{"compound": "interstitial In in amorphous Ta50C25N25", "system": "relaxed from the largest voids, mean over sites", "method": "PBEsol on r2SCAN geometries", "remark": "not checked against measurements; a learned potential made the glass", "solution energy referenced to bulk In [eV]": 1.99}
{"compound": "MoC", "space_group": "P-6m2", "system": "La on Mo's site, rich limits set by the pure elements or spontaneous vacancies, ignoring other compounds", "method": "r²SCAN", "remark": "not checked against measurements", "solution energy of La under Mo-rich conditions, relative to bulk La [eV]": 6.13, "solution energy of La under C-rich conditions, relative to bulk La [eV]": 5.70}
{"compound": "tetragonal tungsten silicide", "space_group": "I4/mmm, No. 139", "system": "beryllium substituting for tungsten", "method": "PBEsol on r2SCAN geometries", "remark": "not checked against measurements; may not be converged with the cell's size", "Be impurity formation energy, referenced to bulk Be and bulk W [eV]": 3.52}
{"compound": "hexagonal rhenium", "space_group": "P6_3/mmc, No. 194", "system": "one oxygen atom captured by a single vacancy, O next to 3 Re, including the vacancy's formation, O taken from H2O with release of H2", "method": "r2SCAN+rVV10 on rescaled r2SCAN geometries", "remark": "not checked against measurements", "solution energy E_sol excluding zero-point energy [eV]": 3.63, "energy of dissolution (r2SCAN ZPVE included) [eV]": 3.41}
{"compound": "hexagonal pentatitanium trisilicide", "space_group": "P6_3/mcm, No. 193", "system": "bound B–vacancy pair, with the vacancy on the Si site,, B next to 9 Ti, including the vacancy's formation, B taken from α-rhombohedral B, removed Si referred to the pure element", "method": "r²SCAN", "remark": "not checked against measurements", "solution energy E_sol excluding zero-point energy [eV]": 1.23}
{"compound": "tetragonal Nb4N3", "space_group": "I4/mmm, No. 139", "system": "silicon substituting for nitrogen, the lowest of the inequivalent sites", "method": "optB86b-vdW on r2SCAN geometries", "remark": "not checked against measurements", "defect formation energy of dissolved Si, chemical potentials set by bulk Si and N2 [eV]": 5.43}
{"compound": "NiSi", "space_group": "Pnma", "system": "I trapped at a vacancy of Si, I next to 6 Ni and 3 Si, including the vacancy's formation, I taken from HI with release of H2, removed Si referred to the pure element", "method": "RPBE on rescaled r2SCAN geometries", "remark": "not checked against measurements", "solution energy E_sol excluding zero-point energy [eV]": 4.17, "energy of dissolution (r2SCAN ZPVE included) [eV]": 4.19}
{"compound": "isolated Sn atom dissolved interstitially in an amorphous Si-rich SiN:H dielectric (H atomic fraction 13%)", "system": "charge +4, Fermi level at mid-gap, mean over cells' lowest sites", "method": "DD-PBE0 on r2SCAN geometries", "remark": "not checked against measurements; the glass is a bond-switching model", "solution energy relative to an isolated Sn atom [eV]": 3.96}
{"compound": "orthorhombic titanium disilicide", "space_group": "Fddd, No. 70", "system": "calcium substituting for titanium", "method": "optB86b-vdW on r2SCAN geometries", "remark": "not checked against measurements", "Ca impurity formation energy, referenced to bulk Ca and bulk Ti [eV]": 3.26}
{"compound": "Mn dissolved interstitially in amorphous silicon nitride SiN:H with 20% H", "system": "charge +1, Fermi level at mid-gap, mean over cells' lowest sites", "method": "DD-PBE0 on r2SCAN geometries", "remark": "not checked against measurements; the glass is a bond-switching model; charge or spin leaves the guest in some cells; the guest binds to a flaw of the glass in some cells", "solution energy relative to an isolated Mn atom [eV]": -1.26}
{"compound": "an extra Fe atom in hydrogenated amorphous silicon nitride (SiN:H) with 20% H", "system": "charge 0, mean over cells' lowest sites", "method": "HSE06 on r2SCAN geometries", "remark": "not checked against measurements; the glass is a bond-switching model; the glass settled further in some cells; the guest binds to a flaw of the glass in some cells", "solution energy relative to an isolated Fe atom [eV]": -2.52}
{"compound": "cubic ruthenium monosilicide", "space_group": "Pm-3m, No. 221", "system": "gallium substituting for silicon", "method": "r²SCAN", "remark": "not checked against measurements; may not be converged with the cell's size", "Ga impurity formation energy, referenced to bulk Ga and bulk Si [eV]": 0.10}
{"compound": "cubic tungsten mononitride", "space_group": "Pm-3m, No. 221", "system": "rhodium substituting for tungsten, rich limits set by the pure elements or spontaneous vacancies, ignoring other compounds", "method": "RPBE on r2SCAN geometries", "remark": "not checked against measurements", "solution energy of Rh under W-rich conditions, relative to bulk Rh [eV]": 2.04, "solution energy of Rh under N-rich conditions, relative to bulk Rh [eV]": 1.56}
{"compound": "extra Ca atom in PSG with P:Si = 1:8", "system": "charge +1, Fermi level at mid-gap, mean over cells' lowest sites", "method": "r²SCAN", "remark": "not checked against measurements; the glass is a bond-switching model; charge or spin leaves the guest in some cells", "solution energy referenced to bulk Ca [eV]": -1.59, "solution energy relative to an isolated Ca atom [eV]": -3.69}
{"compound": "interstitial Mg in amorphous Zr41Si11N48", "system": "relaxed from the largest voids, mean over sites", "method": "PBEsol on r2SCAN geometries", "remark": "not checked against measurements; a learned potential made the glass; the glass settled further at some sites", "solution energy referenced to bulk Mg [eV]": -0.04}
{"compound": "cubic hafnium(IV) carbide", "space_group": "Fm-3m, No. 225", "system": "lithium in an interstitial position", "method": "r²SCAN", "remark": "not checked against measurements", "solution energy of Li relative to bulk Li [eV]": 3.57}
{"compound": "hexagonal niobium(III) nitride", "space_group": "P-6m2, No. 187", "system": "bound F–vacancy pair, with the vacancy on the N site,, F next to 6 Nb and 8 N, including the vacancy's formation, F taken from F2 gas, removed N referred to the pure element", "method": "RPBE on rescaled r2SCAN geometries", "remark": "not checked against measurements", "solution energy E_sol excluding zero-point energy [eV]": 1.37, "energy of dissolution (r2SCAN ZPVE included) [eV]": 1.41}
{"compound": "hexagonal titanium diboride", "space_group": "P6/mmm, No. 191", "system": "vanadium substituting for titanium", "method": "RPBE on r2SCAN geometries", "remark": "not checked against measurements; may not be converged with the cell's size", "V impurity formation energy, referenced to bulk V and bulk Ti [eV]": 0.97}
{"compound": "cubic titanium(IV) carbide", "space_group": "Fm-3m, No. 225", "system": "lanthanum substituting for titanium, rich limits set by the pure elements or spontaneous vacancies, ignoring other compounds", "method": "PBEsol on r2SCAN geometries", "remark": "not checked against measurements", "solution energy of La under Ti-rich conditions, relative to bulk La [eV]": 6.09, "solution energy of La under C-rich conditions, relative to bulk La [eV]": 5.42}
{"compound": "interstitial Re in amorphous Cu50Ta50", "system": "relaxed from the largest voids, mean over sites", "method": "r²SCAN", "remark": "not checked against measurements; a learned potential made the glass", "solution energy referenced to bulk Re [eV]": 0.70}
{"compound": "beryllium interstitial in methylated silica glass (SiCOH) with two methyls per three silicon atoms", "system": "charge +1, Fermi level at mid-gap, mean over cells' lowest sites", "method": "HSE06 on r2SCAN geometries", "remark": "not checked against measurements; the glass is a bond-switching model", "solution energy relative to an isolated Be atom [eV]": -1.85}
{"compound": "trigonal tantalum heminitride", "space_group": "P-31m, No. 162", "system": "iron substituting for nitrogen, the lowest of the inequivalent sites, rich limits set by the pure elements or spontaneous vacancies, ignoring other compounds", "method": "RPBE on r2SCAN geometries", "remark": "not checked against measurements", "solution energy of Fe under Ta-rich conditions, relative to bulk Fe [eV]": 3.09, "solution energy of Fe under N-rich conditions, relative to bulk Fe [eV]": 5.45}
{"compound": "interstitial Ge in amorphous Si2N2O", "system": "charge +1, Fermi level at mid-gap, mean over cells' lowest sites", "method": "r2SCAN+rVV10 on r2SCAN geometries", "remark": "not checked against measurements; a learned potential made the glass; the guest binds to a flaw of the glass in some cells", "solution energy referenced to bulk Ge [eV]": 2.44, "solution energy relative to an isolated Ge atom [eV]": -1.62}
{"compound": "an extra Mo atom in amorphous La2Si2O7", "system": "charge +5, Fermi level at mid-gap, mean over cells' lowest sites", "method": "PBEsol on r2SCAN geometries", "remark": "not checked against measurements; a learned potential made the glass", "solution energy referenced to bulk Mo [eV]": 0.84, "solution energy relative to an isolated Mo atom [eV]": -6.27}
{"compound": "one additional W atom in an amorphous borosilicate network with four B atoms per 15 Si atoms", "system": "charge 0, mean over cells' lowest sites", "method": "HSE06 on r2SCAN geometries", "remark": "not checked against measurements; the glass is a bond-switching model", "solution energy relative to an isolated W atom [eV]": -2.03}
{"compound": "interstitial Rh in amorphous GeSe", "system": "charge +2, Fermi level at mid-gap, mean over cells' lowest sites", "method": "r²SCAN", "remark": "not checked against measurements; a learned potential made the glass", "solution energy referenced to bulk Rh [eV]": -0.48, "solution energy relative to an isolated Rh atom [eV]": -5.89}
{"compound": "interstitial W in amorphous LaAlO3", "system": "charge +1, Fermi level at mid-gap, mean over cells' lowest sites", "method": "r²SCAN", "remark": "not checked against measurements; a learned potential made the glass", "solution energy referenced to bulk W [eV]": 3.86, "solution energy relative to an isolated W atom [eV]": -4.06}
{"compound": "single Ge impurity in carbon-doped silicon oxide (SiCOH) with 25% CH2 bridging", "system": "charge +2, Fermi level at mid-gap, mean over cells' lowest sites", "method": "r2SCAN+rVV10 on r2SCAN geometries", "remark": "not checked against measurements; the glass is a bond-switching model", "solution energy referenced to bulk Ge [eV]": 5.00, "solution energy relative to an isolated Ge atom [eV]": 0.94}
{"compound": "interstitial W in a-SiCN:H with 21 at.% H", "system": "charge +2, Fermi level at mid-gap, mean over cells' lowest sites", "method": "HSE06 on r2SCAN geometries", "remark": "not checked against measurements; the glass is a bond-switching model; the guest binds to a flaw of the glass in some cells; the glass settled further in some cells", "solution energy relative to an isolated W atom [eV]": -4.54}
{"compound": "amorphous SiO2 with one OH group to six Si, containing one interstitial Ag atom", "system": "charge +1, Fermi level at mid-gap, mean over cells' lowest sites", "method": "PBEsol on r2SCAN geometries", "remark": "not checked against measurements; the glass is a bond-switching model", "solution energy referenced to bulk Ag [eV]": 1.65, "solution energy relative to an isolated Ag atom [eV]": -1.44}
{"compound": "interstitial Y in amorphous Ru50Ti50", "system": "relaxed from the largest voids, mean over sites", "method": "RPBE on r2SCAN geometries", "remark": "not checked against measurements; a learned potential made the glass; the glass settled further at some sites", "solution energy referenced to bulk Y [eV]": 0.24, "E_sol at the TS of the minimum-barrier hop (vs. bulk Y) [eV]": 1.86}
{"compound": "cubic zirconium(IV) carbide", "space_group": "Fm-3m, No. 225", "system": "bound B–vacancy pair, with the vacancy on the C site,, B next to 6 Zr, including the vacancy's formation, B taken from α-rhombohedral B, removed C referred to the pure element", "method": "RPBE on rescaled r2SCAN geometries", "remark": "not checked against measurements", "solution energy E_sol excluding zero-point energy [eV]": 1.07}